Simulation summary

[GGA-PBE] Mg4TiN4 in P-43m, on the lattice of Mg4ZrN4: calculated direct gap E_g,dir = 2.416 eV
[HSE06@PBE] WO3 in P4/nmm, -1.5% biaxial strain in the (110) plane: calculated direct gap E_g,dir = 2.207 eV [measured: unstrained WO3 (P21/c): smallest direct gap 3.5 eV (direct optical gap, photoelectrochemical)]